Cs2Se2 in Pbam by r²SCAN+rVV10 -> calculated smallest direct gap 1.67 eV